With r2SCAN with HSE06 band edges, we obtain for Hf vacancy in Hf2N2Se in P63/mmc a charge-state transition level (−3/−4) referenced to the VBM of 0.62 eV and a charge-state transition level (−3/−4) under the CBM of 0.85 eV.

With r2SCAN with HSE06 band edges, we obtain for Y on Nb's site in fergusonite YNbO4 in C2/c (remark: further charges may be stable) a charge-state transition level (−1/−2) referenced to the VBM of 1.44 eV and a charge-state transition level (−1/−2) under the CBM of 3.80 eV.